formula	symmetry	case	functional	remark	result
Si_Hf at the 180° domain wall on (010) in polar orthorhombic Hf0.5Zr0.5O2 (space group Pca2_1)	-	tetragonal pattern unchanged across the wall, polar layers unshifted, cations ordered in alternating planes ⊥ c, charge q = 0, defect position (0, 0, 0) in nonpolar parent-cell coordinates, wall area 53 Å²/defect, non-crossing wall motion (each O stays in its own cation tetrahedron)	r2SCAN on r2SCAN+rVV10 geometries	not checked against measurements	barrier to domain-wall motion in the defect-free reference, same wall area 0.158 eV
Mo(110), with half a layer of O in threefold hollows (2×1)	-	C atom (bonded to 3 H and O) of intact adsorbed SiMe3(OMe), coverage 0.89 per nm²	RPBE ΔSCF on r2SCAN+rVV10 geometries	its lab check passed, but had no case like this; at best metastable, as a reacted form is lower	C 1s binding energy (referenced to the Fermi level, calibrated to one measured line) 286.12 eV
β-gallium(III) oxide	-	O self-interstitial next to a substitutional Al impurity at the Ga site (O_i–Al_Ga), charge -1, spin 1/2, on the Ga site with 6 O at a mean 2.00 Å, about C1 symmetry, nucleus: Ga with 6 O at 1.93 to 2.19 Å, 2.49 Å from the atom with the most spin	DFT-HSE06	this charge is never the stable one; the isotropic part lacks core polarization	⁶⁹Ga isotropic hyperfine coupling -38.5 MHz; axial hyperfine coupling constant b of ⁶⁹Ga (with A∥ = a + 2b) -1.10 MHz
F_O in a-InGaZnO4 (cooling rate 270 K/ps)	-	at an O position whose bonds measured 1.90 and 2.04 Å to Ga and 2.12 and 2.30 Å to In before the defect was created	HISS	a learned potential made the glass; not checked against measurements; one site in one model	(+1/-1) defect level below the bottom of the conduction band -0.70 eV
amorphous SiO2 with 4.1 OH per nm²	-	O atom (in O2S; bonded to S) of reacted SO2 (inserted into a surface Si-O bond), coverage 0.69 per nm²	HSE06 ΔSCF on r2SCAN+rVV10 geometries	its lab check passed, but had no case like this; one small patch, and a learned potential made the glass; the surface is metastable, as it has a lower form; other products may be lower	O 1s binding energy (referenced to the vacuum level of the adsorbate-free surface, calibrated to one measured line) 538.18 eV; ΔEB(O 1s) relative to the substrate line 0.01 eV
the gas-phase ligand exchange RuCl2(CO)3 + BH3 → RuHCl(CO)3 + BH2Cl	-	-	PBE0-D3(BJ)//ωB97X-D3(BJ)	not checked against measurements	ΔrH(298 K) -85.7 kJ/mol
clean ruthenium (0001) surface	-	ordered monolayer of the phosphonic acid C11H25O3P (R-PO(OH)2 → RPO3H* + ½ H2, R = undecyl), areal density 3.97 nm⁻², 1-molecule supercell	BEEF-vdW on rev-vdW-DF2 geometries	not checked against measurements	grafting energy per molecule from the vapour onto the ungrafted surface (favourable when negative) -2.20 eV; substrate work function before coating 5.23 eV
reaction Ti(N(CH3)2)2Cl* + AlH3Cl* → TiH(N(CH3)2)2Cl* + AlH2Cl* on Al-terminated γ-TiAl(110)	-	-	harmonic transition-state theory on optB88-vdW//rev-vdW-DF2	the same calculation in rev-vdW-DF2 missed its lab check on barriers; a bond is so stretched that an adsorbate may be little more than its pieces	lg(kf/s⁻¹) at 200 °C, site-normalised, unit coverages 9.3; lg(kf/s⁻¹) at 300 °C, site-normalised, unit coverages 9.9; lg(kf/s⁻¹) at 400 °C, site-normalised, unit coverages 10.4; log10 of the backward rate constant in site⁻¹ s⁻¹ at 300 °C and unit coverages 8.8
O vacancy binding two H atoms in amorphous In-Ga-Zn-O (In:Ga:Zn = 5:1:6)	-	site-averaged	DFT-r2SCAN	a learned potential made the glass; not checked against measurements; the RPA puts such levels lower in energy; some of its traps are shallow in r2SCAN, and may ionise in a larger cell	(+2/0) defect level below the bottom of the conduction band -0.94 eV; depth of the ε(+2/0) transition level below the CBM, after any downhill hop at each charge -0.89 eV
ReBe2	P63/mmc	r2SCAN structure	HSE06 + Boltzmann transport with a constant relaxation time	the same calculation in r2SCAN missed its lab check on Hall coefficients for a constant mean free path	low-field ordinary Hall constant at 295 K for a field applied along the a direction (positive if hole-like) 0.172 ×10⁻¹⁰ m³/C; low-field ordinary Hall coefficient RH at 295 K for B ∥ c -2.15 ×10⁻¹⁰ m³/C; 295 K ordinary Hall coeff. (low field, avg. over directions, − for electrons, + for holes) -0.601 ×10⁻¹⁰ m³/C
gas-phase dissociative ionization e⁻ + YHEt2 → YHEt + C2H5⁺ + 2 e⁻	-	-	B2GP-PLYP-D3(BJ)//ωB97X-D3(BJ)	not checked against measurements	thermodynamic threshold (T = 0 K) 10.87 eV
SiH2(ads) → SiH(ads) + H(ads) on Si-terminated tetragonal WSi2(112)	-	-	optB88-vdW//rev-vdW-DF2	not checked against measurements	reaction energy with each species adsorbed separately -0.20 eV
encounter complex of Rh(CH2CHCH2)(CO) and NH3 en route to the oxidative-addition product RhH(CH2CHCH2)(NH2)(CO) in the gas phase	-	spin singlet	PBE0-D3(BJ)//ωB97X-D3(BJ)	not checked against measurements	enthalpy change from the free reactants at 298 K -117.5 kJ/mol
gas-phase reaction GaMe2(OPh) → GaMe2 + OPh	-	-	a collision-limit estimate on CCSD(T)//PBE0-D3(BJ)	not checked against measurements	log10 of the upper-bound first-order rate constant (s⁻¹) in the high-pressure limit at 200 °C -19.6; log10 of the upper-bound first-order rate constant (s⁻¹) in the high-pressure limit at 300 °C -12.8; log10 of the upper-bound first-order rate constant (s⁻¹) in the high-pressure limit at 400 °C -8.1
3C-silicon carbide	-	substitutional B impurity at the C site (B_C), 3C polytype, charge +1, spin 1, about C3v symmetry, nucleus: B with 4 Si at 1.93 to 2.02 Å, part of the defect and with the most spin	r2SCAN on HSE06 geometries	the ground state is unsure	e²qQ/h for ¹¹B -1.87 MHz; spin-up minus spin-down electron count in the atom's Voronoi cell 0.542 electrons
Si(001) 2×1 surface without co-adsorbates	-	reaction PH* → P* + H* (decomposition of an adsorbed fragment; the group's H moves to a surface Si atom that is two bonds from its site) bridging the two atoms of one dimer (Si and Si), 2.36 nm² surface cell	rev-vdW-DF2//r2SCAN+rVV10	not checked against measurements; the path was followed in a higher electronic state	reaction energy (ΔE_rxn) 0.11 eV
the reaction SiHF* → SiH* + F* on Si-terminated Mo3Si(110)	-	-	RPBE//rev-vdW-DF2	-	barrier height from the adsorbed reactant to the transition state 0.71 eV
the reaction Co(CH3C(O)CHC(CH2)O)* → Co* + CH3C(O)CHC(CH2)O* on Co/Si-terminated CoSi(100)	-	-	r2SCAN+rVV10//rev-vdW-DF2	the same calculation in rev-vdW-DF2 missed its lab check; the energy of spin polarization is rev-vdW-DF2's; may be too high, as its change with spin is borrowed; DFT didn't follow the whole path; the slab's lower magnetic state isn't used	barrier height from the adsorbed reactant to the transition state 1.44 eV
platinum atom replacing tungsten in a free-standing 2H-WSe2 monolayer	-	-	DFT-HSE06	such sites, shapes and spins missed their lab check	nearest-neighbor Pt–Se distance in charge state -1 2.43 angstrom; Pt Bader charge, charge state -1 -0.08 e; total spin magnetisation (q = -2) 0.0 Bohr magnetons; nearest-neighbor Pt–Se distance in charge state -2 2.42 angstrom; Pt Bader charge, charge state -2 -0.08 e
oxygen interstitial (O_i) in a-In-Ga-Zn-O with In:Ga:Zn = 1:3:6	-	site that forms a peroxide in charge state 0, with one O bonded to Ga at 1.92 Å and Zn at 2.23 Å and the other to Ga at 1.92 and 1.94 Å	DFT-HSE06	a learned potential made the glass; not checked against measurements, and a related check on crystals missed; a single hole may be bound too weakly; one site in one model; a lower form of another sort isn't counted	(0/-1) defect level below the bottom of the conduction band 0.71 eV; (-1/-2) defect level below the bottom of the conduction band 1.80 eV; (0/-1) defect level above the top of the valence band 2.01 eV; (-1/-2) defect level above the top of the valence band 0.93 eV
an adlayer of CH3C on Al-terminated θ-CuAl2(001)	-	1.46 nm² cell	rev-vdW-DF2	not checked against measurements; the surface itself rearranges; lies above a mixture of thinner and denser layers in rev-vdW-DF2	E_form per adsorbate (mean, 4.1 nm⁻², reference states CH4(g), H2(g)) 1.43 eV; E_form per adsorbate (mean, 6.2 nm⁻², reference states CH4(g), H2(g)) 1.57 eV
intermediate in the aqueous oxidation of the Si-Si bond of Si(OH)3-SiH3 (a cluster model of silicon) by H2O2 with NH3	-	3 further explicit waters, etchant at 1 mol/L, its parts already together, multistep oxidation; at this point: adduct	ωB97M-V/SMD//B3LYP-D4	-	Si-Si Wiberg bond order (bond to the leaving group) 0.83; intrinsic atomic orbital (IAO) charge on the Si center 1.52 e; IAO charge on the leaving Si 0.26 e
bare W(110)	-	reaction C4H9* + H2O → C4H10 + OH* at a full inhibitor layer of butanethiol (bound by BuSH → C4H9* + S* + ½ H2; 2.7 per nm²), 1.48 nm² cell	RPBE//r2SCAN+rVV10	r2SCAN+rVV10 missed its lab check on layers' densities and losses; includes a rearrangement of the surface	activation energy Ea referenced to the adsorbed state 0.92 eV
Mo adatom on a free-standing InSe monolayer containing a single top-layer Se vacancy	-	-	r2SCAN+rVV10	this method missed its lab check; the highest hop lies on one face, not in the crossing	ETS − E_free atom for penetration through the sheet -1.33 eV; saddle-point energy for Mo permeation through the sheet, relative to bulk Mo 4.66 eV; energy relative to an adatom on the pristine sheet at the transition state for passing through -0.45 eV
isolated Fe⁰–Se⁰ atom pair	-	μ < 0 if Se is δ−, lowest-energy electronic solution found	scalar-relativistic r2SCAN	-	electric dipole moment at an internuclear distance of 1.2 Å -0.28 D; electric dipole moment at an internuclear distance of 1.3 Å -0.89 D; electric dipole moment at an internuclear distance of 1.4 Å -1.51 D; electric dipole moment at an internuclear distance of 1.5 Å -2.01 D; electric dipole moment at an internuclear distance of 1.6 Å -2.46 D; electric dipole moment at an internuclear distance of 1.8 Å -3.36 D
gaseous CFBr2I	-	name: dibromofluoroiodomethane	PBE0-D3(BJ)//ωB97X-D3(BJ)	not checked against measurements	vertical EA 0.88 eV; electron affinity (adiabatic) 1.81 eV; VDE (anion) 2.78 eV
gas-phase ion-pair formation e⁻ + Hf(NMe2)3 → Hf(NMe2)2⁺ + NMe2⁻ + e⁻	-	-	ωB97M-V//ωB97X-D3(BJ)	not checked against measurements	thermodynamic threshold (T = 0 K) 9.04 eV
a-Ga-Zn-O (cation ratio Ga:Zn = 2:1)	-	Zn atom (neighbours O at 1.93, 1.97 and 1.99 Å; nearest metal Ga at 2.96 Å; 1.99 Å from the defect) at an O vacancy (charge +1; the missing O was bonded to 2 Ga and 1 Zn; nearest metals Ga at 1.9 Å, Zn at 2.0 Å, Ga at 2.2 Å, Ga at 3.2 Å and Ga at 3.5 Å)	HSE06 on r2SCAN geometries	not checked against measurements; a learned potential made the glass; the isotropic part lacks core polarization; this form is never the stable one in HSE06	⁶⁷Zn isotropic hyperfine parameter A_iso 45.0 MHz; principal ⁶⁷Zn HFCC (smallest in magnitude) 39.6 MHz; ⁶⁷Zn HFC tensor principal value of intermediate magnitude 41.1 MHz; ⁶⁷Zn hyperfine principal value (largest in magnitude) 54.3 MHz
interstitial Mg atom in a-SiC:H with 42% H	-	in charge state +1, EF = (E_VBM + E_CBM)/2, averaged over the most favourable site per cell	DFT-r2SCAN	not checked against measurements; the glass is a bond-switching model; charge or spin leaves the guest in some cells	E_sol vs. bulk Mg 2.06 eV; E_sol (ref. free Mg atom) 0.35 eV
gas-phase ion-pair formation e⁻ + Mo(NtBu)2(NMe2) → Mo(NtBu)2⁺ + NMe2⁻ + e⁻	-	-	r2SCAN-D4//ωB97X-D3(BJ)	not checked against measurements	thermodynamic threshold (T = 0 K) 9.23 eV
a-Ga-Zn-O (cation ratio Ga:Zn = 1:1)	-	O atom (bonded to 3 Ga; 2.94 Å from the defect) at an O vacancy (charge 0; the missing O was bonded to 3 Ga; nearest metals Ga at 1.5 Å, Ga at 1.7 Å, Ga at 2.7 Å, Zn at 3.1 Å and Zn at 3.2 Å)	HSE06 on r2SCAN geometries	such values missed their lab check; a learned potential made the glass	¹⁷O quadrupolar coupling constant C_Q 3.74 MHz
bare NiSi(010), in the setting Pnma, whose b is the shortest axis	-	etch step SF6(g) → 2 F (each on 1 Si) + SF4 (on 1 Ni), where the SF4 is held only through its F, with no bond from its S to the surface (SF6 breaking its S-F bond), 1.13 nm² cell	r2SCAN+rVV10	a structure isn't fully relaxed; the surface is metastable, as it has a lower form	fluorine-sulfur distance in the transition-state geometry, for the bond that breaks 1.76 angstrom; lower bound on the imaginary frequency of the transition state 433 cm-1